Q: What does PET-MAD-S 1.6 (machine-learned potential) give for Pd$_{3}$Zn$_{2}$In (P4/mmm) (uniaxially strained by -3.6% along [100])?
A: The strain energy E$_{s}$ is 3.598 meV atom⁻¹ and the uniaxial normal stress (compression negative) is -2.425 GPa.